Computed values

crystal, system, method, remark, result
"dimerized Ge(100) (2×1) fully covered by SH/H pairs, one per dimer, with the SH groups in line along one side of the row", "surface S atom (bonded to H and Ge, and to Al of the adsorbate; 0.2 Å below the adsorbate-free surface's top heavy atom) beside the adsorbed product of the step S-H* + AlMe3 → S-AlMe2* + CH4, at a coverage of 0.78/nm²", r²SCAN ΔSCF on r²SCAN+rVV10 geometries, "its lab check passed, but had no case like this; the product may have lower forms", binding energy Eb of the sulfur 2p3/2 level with respect to the vacuum level of the surface without adsorbates (calibrated to one measured line) 168.00 eV
bare zinc-blende ZnS(110), "surface S atom (bonded to H and 3 Zn; donating an H bond to Br; 0.2 Å below the adsorbate-free surface's top heavy atom) beside reacted HBr (split into Br (on Zn) and H (on S)), coverage 0.82 per nm²", HSE06 ΔSCF on r²SCAN+rVV10 geometries, "its lab check passed, but had no case like this; other products may be lower", binding energy Eb of the sulfur 2p3/2 level with respect to the vacuum level of the surface without adsorbates (calibrated to one measured line) 168.10 eV; sulfur 2p3/2 core-electron binding energy shift (ΔCEBE) from the same level in the substrate 1.04 eV
amorphous HfO2 surface at a coverage of 6.7 OH per nm², "S atom (in a molecule with no bond to the surface; bonded to 3 O and C) of intact adsorbed MeSO3H, at a coverage of 0.84/nm²", PBEsol ΔSCF on r²SCAN+rVV10 geometries, "its lab check passed, but had no case like this; one small patch, and a learned potential made the glass; at best metastable, as a reacted form is lower", binding energy Eb of the sulfur 2p3/2 level with respect to the vacuum level of the surface without adsorbates (calibrated to one measured line) 172.89 eV
Mo(110) (clean surface), "S atom (bonded to 2 O, and to Mo of the surface) of intact adsorbed SO2, at a coverage of 0.89/nm²", r²SCAN ΔSCF on r²SCAN+rVV10 geometries, "at best metastable, as a reacted form is lower", "S 2p3/2 BE (vs. EF, one-point calibration to experiment) 164.25 eV"
Ru(0001) surface with a 1/4 ML p(2×2) oxygen adlayer in hcp hollow sites, "S atom (bonded to 4 F, and to 2 Ru of the surface) of intact adsorbed SF4, at a coverage of 0.99/nm²", r²SCAN ΔSCF on r²SCAN+rVV10 geometries, "its lab check passed, but had no case like this; at best metastable, as a reacted form is lower; a bond of the surface opens", "S 2p3/2 BE (vs. EF, one-point calibration to experiment) 166.71 eV"
hydroxylated (-111) face of monoclinic-phase ZrO2 bearing 4.5 bridging OH groups per square nanometer, "S atom (bonded to H and C, and to Zr of the surface; donating an H bond to O) of intact adsorbed HexSH, at a coverage of 0.75/nm²", HSE06 ΔSCF on r²SCAN+rVV10 geometries, "its lab check passed, but had no case like this; at best metastable, as a reacted form is lower", binding energy Eb of the sulfur 2p3/2 level with respect to the vacuum level of the surface without adsorbates (calibrated to one measured line) 168.35 eV
Pd(111) (clean surface), "S atom (bonded to H and C, and to 2 Pd of the surface) of intact adsorbed EtSH, at a coverage of 0.95/nm²", RPBE ΔSCF on r²SCAN+rVV10 geometries, "its lab check passed, but had no case like this", "S 2p3/2 BE (vs. EF, one-point calibration to experiment) 163.65 eV"
clean TiN(100), "S atom (in OS; bonded to O, and to Ti of the surface) of reacted SOCl2 (split into OS (on Ti) and 2 × Cl (on Ti)), at a coverage of 0.86/nm²", RPBE ΔSCF on r²SCAN+rVV10 geometries, "its lab check passed, but had no case like this; other products may be lower", "S 2p3/2 BE (vs. EF, one-point calibration to experiment) 161.91 eV"
Pt(111) (clean surface), "S atom (bonded to H and C, and to Pt of the surface) of intact adsorbed EtSH, at a coverage of 0.94/nm²", RPBE ΔSCF on r²SCAN+rVV10 geometries, "its lab check passed, but had no case like this", "S 2p3/2 BE (vs. EF, one-point calibration to experiment) 163.49 eV"